First-principles data

Calculations on magnesium diffusing along a symmetric Σ3 (112)[1$\bar{1}$0] tilt boundary in FCC aluminum with RPBE (remark: the same calculation in r2SCAN missed its lab check) yield a migration energy of the Mg–vacancy pair on Al sites along [1$\bar{1}$0] of 0.38 eV, a migration energy of the Mg–vacancy pair on Al sites along [11$\bar{1}$] of 0.67 eV and an activation energy for migration of the Mg interstitial or interstitialcy along [11$\bar{1}$] of 0.87 eV.